Computed values

Crystal, Symmetry, Theory, Electron band mass [mₑ]
hexagonal NaBrF2, P6_3/mmc, DFT-LDA, 0.78